Computed values

| formula | symmetry | functional | remark | highest Γ-point phonon frequency [cm-1] |
|---|---|---|---|---|
| NbWPd2 | Pmmm | DFT-PBEsol | without LO-TO splitting | 222 |
| ordered AlAs$_{0.25}$P$_{0.75}$ | #156 | PET-OMAD-S (machine-learned potential) | without LO-TO splitting | 443 |
| C4 Nb1 Si3 | #160 | DFT (r2SCAN) | without LO-TO splitting | 843 |
| ordered Cs$_{0.5}$Na$_{2.5}$Bi | #156 | DFT (r2SCAN) | without LO-TO splitting | 199 |